DFT results

[r2SCAN] layered hexagonal (held flat) GaN with Sc on 8.33% of the cation sites, stress-free, one quasi-random Ga44Sc4N48 cell: lattice constant a = 3.340 Å, lattice constant c = 4.695 Å
[LC-ωPBE-D3(BJ)/SMD//B3LYP-D4] aqueous cleavage of the B-O bond of B(OH)2-OSi(OH)3 (a cluster model of borosilicate glass) by water (helped by ethylenediamine), extra explicit waters: 3, etchant: 1 M, mechanism: associative (remark: this method missed its lab check): Gibbs energy barrier at 25 °C (largest rise from the reactants or any minimum reached first) = 48.7 kJ/mol, log10 of the Eyring rate per bond in s⁻¹ (25 °C, 1 mol/L of etchant) = 4.3